Calculated properties

Al2O3 (amorphous, 7.2 surface F per nm²), surface Al atom (bonded to F and 4 O, and to N of the adsorbate; 1.7 Å below the adsorbate-free surface's top heavy atom) beside intact adsorbed N2H4, adsorbed at an areal density of 0.90/nm² by PBEsol ΔSCF on r2SCAN+rVV10 geometries (remark: its lab check passed, but had no case like this; one small patch, and a learned potential made the glass; the surface is metastable, as it has a lower form; its calibration, in a metal, may not carry over) -> Al 2p3/2 BE (vs. E_vac of the adsorbate-free surface, one-point calibration to experiment) 81.38 eV